Simulation summary

BaScAuTe3 (P21/m), (001) surface, 9.6 Å film / LDA (remark: doubtful: it includes the strain energy of another functional's geometry) / surface energy per unit area 0.39 J m-2
rhombohedral V3Cr4 intermetallic (R3m), (11-20) face, film 6.1 angstroms in thickness / r2SCAN+rVV10 (remark: doubtful: it includes the strain energy of another functional's geometry) / surface energy per unit area 3.63 J m-2
orthorhombic Ti3Pt2NiSi3 (titanium platinum nickel silicide) (Imm2), (100) face, film 8.1 angstroms in thickness / PBEsol / surface energy per unit area 2.36 J m-2
tetragonal Cs3H2F(100) slab (I4/mmm), film 6.5 angstroms in thickness / HSEsol (remark: doubtful: it includes the strain energy of another functional's geometry) / surface energy per unit area 0.25 J m-2
tetragonal MnCo2Al3 intermetallic (P4/mmm), (110) face, film 4.0 angstroms in thickness / HSE12s (remark: doubtful: it includes the strain energy of another functional's geometry) / surface energy per unit area 1.06 J m-2
Nb5Ru6Pd (Immm), (001) surface, 6.4 Å film / HSE06 (remark: doubtful: it includes the strain energy of another functional's geometry) / surface energy per unit area 2.92 J m-2
Mg2HfPt3 (P-3m1), (10-10) surface, 7.9 Å film / PBEsol / surface energy per unit area 1.71 J m-2
monoclinic Ba2SrIn2As4 (barium strontium indium arsenide) (C2/m), (010) face, film 4.3 angstroms in thickness / PBEsol / surface energy per unit area 0.62 J m-2